{"compound": "CsNi2F8", "space_group": "P2/m", "method": "r2SCAN+U", "remark": "the magnetic order is undecided", "net spin moment [Bohr magnetons per atom]": 0.1}
{"compound": "LiCrV3O5", "space_group": "P21/m, #11", "method": "r2SCAN+U", "net spin moment [Bohr magnetons per atom]": 0.0}
{"compound": "Na2Mg2OS2", "space_group": "I4/mmm, #139", "method": "r2SCAN+rVV10", "net spin moment [Bohr magnetons per atom]": 0.0}
{"compound": "TlSrF3", "space_group": "R-3m", "method": "r2SCAN", "net spin moment [Bohr magnetons per atom]": 0.0}
{"compound": "CuNiF6", "space_group": "R-3, #148", "method": "r2SCAN+rVV10", "remark": "the magnetic order is undecided", "net spin moment [Bohr magnetons per atom]": 0.1}
{"compound": "IO3", "space_group": "R-3", "method": "r2SCAN+rVV10", "net spin moment [Bohr magnetons per atom]": 0.0}
{"compound": "Yb2Pt3", "space_group": "Cmce, #64", "method": "r2SCAN", "net spin moment [Bohr magnetons per atom]": 0.0}
{"compound": "rocksalt ThSb", "method": "r2SCAN+rVV10", "net spin moment [Bohr magnetons per atom]": 0.0}
{"compound": "KSc2F7", "space_group": "I4/mmm, #139", "method": "r2SCAN", "net spin moment [Bohr magnetons per atom]": 0.0}
{"compound": "TlB2F7", "space_group": "Pa-3", "method": "r2SCAN0", "net spin moment [Bohr magnetons per atom]": 0.0}
{"compound": "β-HgB4O7", "method": "HSE06", "net spin moment [Bohr magnetons per atom]": 0.0}
{"compound": "CeIr3B2", "space_group": "P6/mmm", "method": "r2SCAN", "remark": "the magnetic order is undecided", "net spin moment [Bohr magnetons per atom]": 0.1}
{"compound": "Na4SiO4", "space_group": "Cmcm, #63", "method": "r2SCAN", "net spin moment [Bohr magnetons per atom]": 0.0}
{"compound": "NaZnAlN2", "space_group": "P2/m, #10", "method": "r2SCANh", "net spin moment [Bohr magnetons per atom]": 0.0}
{"compound": "RbAgB2Se4", "space_group": "P2/m, #10", "method": "r2SCAN+rVV10", "net spin moment [Bohr magnetons per atom]": 0.0}
{"compound": "Sr2AlSbO6", "space_group": "I4/mmm, #139", "method": "r2SCAN", "net spin moment [Bohr magnetons per atom]": 0.0}
{"compound": "Engel's salt (KMgH9C2O10)", "method": "PBE0", "net spin moment [Bohr magnetons per atom]": 0.0}
{"compound": "FeCr3S6", "space_group": "I41/amd, #141", "method": "r2SCAN", "net spin moment [Bohr magnetons per atom]": 0.4}
{"compound": "Ba2BiO3I", "space_group": "P2/m, #10", "method": "r2SCAN+rVV10", "net spin moment [Bohr magnetons per atom]": 0.0}
{"compound": "LaCoSi", "space_group": "I41md, #109", "method": "r2SCAN", "net spin moment [Bohr magnetons per atom]": 0.0}
{"compound": "Sn2(PO4)I", "space_group": "Ama2, #40", "method": "r2SCAN+rVV10", "net spin moment [Bohr magnetons per atom]": 0.0}
{"compound": "CsAg3S2", "space_group": "R-3m, #166", "method": "HSEsol", "net spin moment [Bohr magnetons per atom]": 0.0}
{"compound": "epsilon-Ag2V4O11", "method": "r2SCAN+U", "net spin moment [Bohr magnetons per atom]": 0.0}
{"compound": "TlSmS2", "space_group": "R-3m", "method": "PBE", "remark": "4f moments left out", "net spin moment [Bohr magnetons per atom]": 0.0}
{"compound": "FeNb2S4", "space_group": "Pc, #7", "method": "r2SCAN+rVV10", "net spin moment [Bohr magnetons per atom]": 0.0}
{"compound": "PTe3", "space_group": "R-3m, #166", "method": "r2SCAN+rVV10", "net spin moment [Bohr magnetons per atom]": 0.0}
{"compound": "NbVO5", "space_group": "P4/n, #85", "method": "r2SCAN", "net spin moment [Bohr magnetons per atom]": 0.0}
{"compound": "CaTiO3", "space_group": "R3c, #161", "method": "r2SCAN", "net spin moment [Bohr magnetons per atom]": 0.0}
{"compound": "PdICl", "space_group": "Pc", "method": "r2SCAN+rVV10", "net spin moment [Bohr magnetons per atom]": 0.0}
{"compound": "Cs2S", "space_group": "Pnma", "method": "r2SCAN+rVV10", "net spin moment [Bohr magnetons per atom]": 0.0}
{"compound": "Zr3Rh2PtSn3", "space_group": "Imm2, #44", "method": "r2SCAN", "net spin moment [Bohr magnetons per atom]": 0.0}
{"compound": "FeTiN2", "space_group": "R-3m, #166", "method": "r2SCAN+rVV10", "net spin moment [Bohr magnetons per atom]": 0.0}